Within r2SCAN meta-GGA, Mg-Sn co-doped wurtzite GaN with 16.7% Mg and 16.7% Sn on the cation sites (0 GPa, one Ga₃₂Mg₈Sn₈N₄₈ quasirandom supercell, lowest of the unconstrained ferroelectric switching paths found, 48 formula units) (remark: not checked against measurements) is found to have a barrier height for polarization switching of 97.5 meV per formula unit.
Within r2SCAN meta-GGA, the polar orthorhombic Pca21 phase of ZrO₂ with sulfur on 3.12% of the anion sites (stress: 0, cell: Zr₃₂O₆₂S₂, polarization switching: homogeneous, path: via tetragonal) (remark: not checked against measurements; the tetragonal structure is distorted) is found to have a barrier height for polarization switching of 70.8 meV per formula unit, an energy of the switched state referenced to the as-built state, dopants staying on the same sites of 0.0 meV per formula unit and a half of the polarisation reversal 2P_s along the c-axis of 58.2 μC/cm².